Calculated properties

## niobium trialuminide (NbAl3) (space group I4/mmm), D022 structure, in shear on (001) along [010], other stresses relaxed
RPBE results
τ_true at shear strain γ = 21%: 15.9 GPa

## cobalt disilicide (CoSi2) (space group Fm-3m), fluorite-type structure, in shear on (111) along [1-10], other stresses relaxed
r2SCAN results
remark: past the first instability in r2SCAN
τ_true at shear strain γ = 14%: 7.46 GPa
τ_true at shear strain γ = 17.5%: 9.03 GPa
τ_true at shear strain γ = 21%: 11.3 GPa
τ_true at shear strain γ = 24.5%: 13.7 GPa
τ_true at shear strain γ = 28%: 16.2 GPa
τ_true at shear strain γ = 31.5%: 19.0 GPa

## Mo3Si (space group Pm-3n), Cr3Si-type structure, in shear on (011) along [100], other stresses relaxed
RPBE results
τ_true at shear strain γ = 1.4%: 1.49 GPa
τ_true at shear strain γ = 3.5%: 3.74 GPa
τ_true at shear strain γ = 7%: 7.42 GPa
τ_true at shear strain γ = 10.5%: 10.9 GPa
τ_true at shear strain γ = 14%: 14.1 GPa
τ_true at shear strain γ = 17.5%: 16.8 GPa

## indium monoarsenide (InAs) (space group F-43m), in shear on (001) along [110], other stresses relaxed
r2SCAN results
τ_true at shear strain γ = 1.4%: 0.53 GPa
τ_true at shear strain γ = 3.5%: 1.34 GPa
τ_true at shear strain γ = 7%: 2.65 GPa
τ_true at shear strain γ = 10.5%: 3.87 GPa
τ_true at shear strain γ = 14%: 5.00 GPa
τ_true at shear strain γ = 17.5%: 5.97 GPa

## Cu6Sn5 (space group C2/c), η′-phase structure, axes b < c < a, β = 98°, in shear on (110) along [1-10], other stresses relaxed
RPBE results
τ_true at shear strain γ = 1.4%: 0.44 GPa
τ_true at shear strain γ = 3.5%: 1.11 GPa
τ_true at shear strain γ = 7%: 2.18 GPa
τ_true at shear strain γ = 10.5%: 3.12 GPa
τ_true at shear strain γ = 14%: 3.83 GPa
τ_true at shear strain γ = 17.5%: 4.13 GPa

## tungsten(IV) sulfide (WS2) (space group P63/mmc), 2H polytype, in shear on (0001) along [1-100], other stresses relaxed
r²SCAN+rVV10 results
τ_true at shear strain γ = 1.4%: 0.22 GPa
τ_true at shear strain γ = 2.4%: 0.38 GPa
τ_true at shear strain γ = 3%: 0.44 GPa
τ_true at shear strain γ = 3.5%: 0.51 GPa
τ_true at shear strain γ = 4.4%: 0.56 GPa
τ_true at shear strain γ = 5.2%: 0.60 GPa

## trisilicon tetranitride (Si3N4) (space group P31c), α-Si3N4-type structure, in shear on (0001) along [11-20], other stresses relaxed
r2SCAN results
remark: the indices depend on the axes' setting, which may be turned 180° about c from the usual one
τ_true at shear strain γ = 1.4%: 1.91 GPa
τ_true at shear strain γ = 3.5%: 4.78 GPa
τ_true at shear strain γ = 7%: 9.55 GPa
τ_true at shear strain γ = 10.5%: 14.3 GPa
τ_true at shear strain γ = 14%: 19.1 GPa
τ_true at shear strain γ = 17.5%: 23.9 GPa

## ruthenia (RuO2) (space group P42/mnm), rutile-type structure, in shear on (010) along [001], other stresses relaxed
PBEsol results
remark: past the peak, where the crystal may have given way; past the first instability in r2SCAN
τ_true at shear strain γ = 26.7%: 24.8 GPa

## indium monophosphide (InP) (space group F-43m), ordered substitutional alloy with C occupying 1/8 of the P sites, neutral In8P7C cell of symmetry F-43m, in shear on (111) along [11-2], other stresses relaxed
r2SCAN results
τ_true at shear strain γ = 1.4%: 0.31 GPa
τ_true at shear strain γ = 3.5%: 0.77 GPa
τ_true at shear strain γ = 7%: 1.46 GPa
τ_true at shear strain γ = 10.5%: 2.09 GPa
τ_true at shear strain γ = 14%: 2.65 GPa
τ_true at shear strain γ = 17.5%: 3.12 GPa

## aluminum monophosphide (AlP) (space group F-43m), in shear on (111) along [-1-12], other stresses relaxed
RPBE results
remark: past the first instability in r2SCAN
τ_true at shear strain γ = 28%: 12.6 GPa
τ_true at shear strain γ = 31.5%: 13.1 GPa
τ_true at shear strain γ = 33.2%: 13.0 GPa
τ_true at shear strain γ = 35%: 12.5 GPa

## carborundum (SiC) (space group F-43m), in shear on (001) along [100], other stresses relaxed
PBEsol results
τ_true at shear strain γ = 21%: 44.3 GPa
τ_true at shear strain γ = 24.5%: 49.0 GPa
τ_true at shear strain γ = 28%: 53.0 GPa
τ_true at shear strain γ = 31.5%: 56.3 GPa
τ_true at shear strain γ = 35%: 59.4 GPa
τ_true at shear strain γ = 35.9%: 60.0 GPa

## barium metatitanate (BaTiO3) (space group P4mm), tetragonal perovskite structure, in shear on (010) along [101], other stresses relaxed
r2SCAN results
remark: in r2SCAN the structure is unstable, or nearly so, even before it's strained
τ_true at shear strain γ = 1.4%: 1.03 GPa

## germanium (Ge) (space group Fd-3m), ordered substitutional alloy with C occupying 1/16 of the Ge sites, neutral Ge15C cell of symmetry F-43m, in shear on (111) along [11-2], other stresses relaxed
RPBE results
τ_true at shear strain γ = 21%: 4.58 GPa
τ_true at shear strain γ = 24.5%: 4.65 GPa
τ_true at shear strain γ = 26.2%: 4.59 GPa
τ_true at shear strain γ = 28%: 4.46 GPa

## columbium carbide (NbC) (space group Fm-3m), in shear on (110) along [1-10], other stresses relaxed
RPBE results
τ_true at shear strain γ = 1.4%: 3.59 GPa
τ_true at shear strain γ = 3.5%: 8.83 GPa
τ_true at shear strain γ = 7%: 16.9 GPa

## hafnium disilicide (HfSi2) (space group Cmcm), C49 structure, axes c < a < b, in shear on (010) along [100], other stresses relaxed
PBEsol results
τ_true at shear strain γ = 1.4%: 1.65 GPa
τ_true at shear strain γ = 3.5%: 4.08 GPa
τ_true at shear strain γ = 7%: 7.86 GPa
τ_true at shear strain γ = 10.5%: 11.0 GPa
τ_true at shear strain γ = 14%: 13.6 GPa
τ_true at shear strain γ = 17.5%: 15.4 GPa

## scandium trialuminide (Al3Sc) (space group Pm-3m), L12 structure, in shear on (110) along [001], other stresses relaxed
r2SCAN results
τ_true at shear strain γ = 1.4%: 1.22 GPa
τ_true at shear strain γ = 3.5%: 2.96 GPa
τ_true at shear strain γ = 7%: 5.65 GPa
τ_true at shear strain γ = 10.5%: 8.26 GPa
τ_true at shear strain γ = 14%: 10.7 GPa
τ_true at shear strain γ = 17.5%: 12.5 GPa

## hafnium(IV) carbide (HfC) (space group Fm-3m), in shear on (111) along [11-2], other stresses relaxed
PBEsol results
τ_true at shear strain γ = 1.4%: 2.85 GPa
τ_true at shear strain γ = 3.5%: 7.20 GPa
τ_true at shear strain γ = 7%: 14.5 GPa
τ_true at shear strain γ = 10.5%: 21.6 GPa
τ_true at shear strain γ = 14%: 28.4 GPa
τ_true at shear strain γ = 17.5%: 34.7 GPa

## AlMo3 (space group Pm-3n), Cr3Si-type structure, in shear on (011) along [100], other stresses relaxed
PBEsol results
τ_true at shear strain γ = 21%: 20.4 GPa
τ_true at shear strain γ = 24.5%: 22.5 GPa
τ_true at shear strain γ = 28%: 24.0 GPa
τ_true at shear strain γ = 31.5%: 24.4 GPa
τ_true at shear strain γ = 35%: 23.6 GPa

## vanadium disilicide (VSi2) (space group P6222), C40 structure, in shear on (0001) along [01-10], other stresses relaxed
r2SCAN results
τ_true at shear strain γ = 21%: 24.6 GPa
τ_true at shear strain γ = 22.8%: 24.1 GPa
τ_true at shear strain γ = 24.5%: 20.4 GPa

## silicon(IV) oxide (SiO2) (space group P41212), α-cristobalite structure, in shear on (011) along [100], other stresses relaxed
r2SCAN results
τ_true at shear strain γ = 21%: 7.06 GPa
τ_true at shear strain γ = 24.5%: 8.19 GPa
τ_true at shear strain γ = 28%: 9.36 GPa
τ_true at shear strain γ = 31.5%: 10.6 GPa
τ_true at shear strain γ = 35%: 11.9 GPa
τ_true at shear strain γ = 38.5%: 13.4 GPa

## SnAu (space group P63/mmc), NiAs-type structure, in shear on (10-10) along [-12-10], other stresses relaxed
r2SCAN results
τ_true at shear strain γ = 21%: 2.77 GPa
τ_true at shear strain γ = 24.5%: 2.92 GPa
τ_true at shear strain γ = 28%: 3.11 GPa

## CdTe (space group F-43m), in shear on (111) along [-1-12], other stresses relaxed
PBEsol results
τ_true at shear strain γ = 1.4%: 0.15 GPa
τ_true at shear strain γ = 3.5%: 0.39 GPa
τ_true at shear strain γ = 7%: 0.82 GPa
τ_true at shear strain γ = 10.5%: 1.28 GPa
τ_true at shear strain γ = 14%: 1.77 GPa
τ_true at shear strain γ = 17.5%: 2.27 GPa

## elemental iron (Fe) (space group Im-3m), in shear on (110) along [001], other stresses relaxed
PBEsol results
remark: functionals differ widely for this metal; past the first instability in PBEsol
τ_true at shear strain γ = 24.5%: 19.6 GPa
τ_true at shear strain γ = 28%: 20.0 GPa
τ_true at shear strain γ = 31.5%: 19.6 GPa
τ_true at shear strain γ = 35%: 18.6 GPa

## BaF2 (space group Fm-3m), fluorite-type structure, in shear on (001) along [100], other stresses relaxed
r2SCAN results
τ_true at shear strain γ = 1.4%: 0.36 GPa
τ_true at shear strain γ = 3.5%: 0.91 GPa
τ_true at shear strain γ = 7%: 1.82 GPa
τ_true at shear strain γ = 10.5%: 2.74 GPa
τ_true at shear strain γ = 14%: 3.65 GPa
τ_true at shear strain γ = 17.5%: 4.54 GPa